At the DFT (r2SCAN) level, the (110) surface of PuB6 [Pm-3m] (ending in half a plane of PuB2 over 2 B) shows a work function of 3.8 eV.

At the DFT (r2SCAN) level, the (110) surface of Nb3B2 [P4/mbm] (ending in half a plane of Nb over Nb) shows a work function of 3.6 eV. Experimentally, Nb3B2 (P4/mbm) has a work function of 3.35 eV (extrapolated to 0 K from linear high-temperature dependence).

At the DFT (r2SCAN) level, a (111)-oriented surface of cubic TaNi4Pd [F-43m, cubic] (top layer 3 Ni, then Ta) shows a work function of 4.9 eV.

According to DFT (r2SCAN), a (100)-oriented surface of tetragonal Ni2CuAl [P4/mmm, tetragonal] (top layer NiAl, then NiCu) has a work function of 4.6 eV.

According to DFT (r2SCAN), a (001)-oriented surface of tetragonal Sr2Ir3CuGa4 [P-4m2, tetragonal] (top layer Ga, then IrCu) has a work function of 4.5 eV.

At the DFT (r2SCAN) level, a (101)-oriented surface of tetragonal Y3ScAl4 [P4/mmm, tetragonal] (top layer a half-occupied layer of Sc, then Al) shows a work function of 3.4 eV.

According to DFT (r2SCAN), the (011) surface of Ba2YCu2CoO7 [Pmmm] (ending in half a plane of Ba over O) has a work function of 3.6 eV.

According to DFT (r2SCAN), a (100)-oriented surface of B2 ScIr (top layer Sc, then Ir) has a work function of 3.8 eV.

At the DFT (r2SCAN) level, a (01-12)-oriented surface of rhombohedral DyAu3Al7 [R-3c, rhombohedral] (top layer Al, then Al and AuAl) shows a work function of 4.0 eV.

At the DFT (r2SCAN) level, a (110)-oriented surface of cubic LaMn7O12 (top layer 2 O, then O) shows a work function of 4.7 eV.

According to DFT (r2SCAN), a (100)-oriented surface of tetragonal RuRh4Al5 [P4/mmm, tetragonal] (top layer RuRh4, then 5 Al) has a work function of 4.2 eV.

At the DFT (r2SCAN) level, the (001) surface of Y3Rh [Pnma] (ending in Rh over Y) shows a work function of 3.3 eV.

According to r2SCAN+rVV10, a (010)-oriented surface of orthorhombic Si2Te [Cmcm, orthorhombic] (top layer Te, then Si) has a work function of 4.1 eV.

According to DFT (r2SCAN), a (010)-oriented surface of orthorhombic LaMg2Ni [Cmcm, orthorhombic] (top layer La, then 2 Mg) has a work function of 2.6 eV.

According to DFT (r2SCAN), a (11-21)-oriented surface of hexagonal LaAg3Al2 [P6/mmm, hexagonal] (top layer a half-occupied layer of Ag, then LaAg2Al2) has a work function of 3.6 eV.

At the DFT (r2SCAN) level, the (100) surface of Y2AlGe3 [Pnma] (ending in half a plane of Y over half a plane of Ge, half a plane of Y and Ge) shows a work function of 3.0 eV.

According to DFT (r2SCAN), a (010)-oriented surface of orthorhombic TiNb4In [Cmmm, orthorhombic] (top layer Nb, then Nb and Nb) has a work function of 4.5 eV.

At the DFT (r2SCAN) level, the (021) surface of CrFe3Al2 [Cmmm] (ending in half a plane of Fe over Cr) shows a work function of 4.0 eV.

According to DFT (r2SCAN), a (100)-oriented surface of orthorhombic LaCoAl4 [Pmma, orthorhombic] (top layer a half-occupied layer of Al, then Al and LaCoAl) has a work function of 4.2 eV.

According to DFT (r2SCAN), a (011)-oriented surface of orthorhombic Ta11Ru [Immm, orthorhombic] (top layer a half-occupied layer of Ru, then Ta) has a work function of 3.9 eV.

According to r2SCAN+rVV10, a (001)-oriented surface of tetragonal In4As3Te [I-42m, tetragonal] (top layer AsTe, then 2 In) has a work function of 4.5 eV.

According to DFT (r2SCAN), the (001) surface of LuNi2Si2 [I4/mmm] (ending in Si over 2 Ni) has a work function of 4.5 eV.

According to DFT (r2SCAN), a (001)-oriented surface of tetragonal Pt5AgSi [P4/mmm, tetragonal] (top layer 2 Pt, then Si) has a work function of 5.6 eV.

According to r2SCAN+rVV10, the (001) surface of PrAuSb2 [P4/nmm] (ending in Pr over Sb) has a work function of 3.0 eV.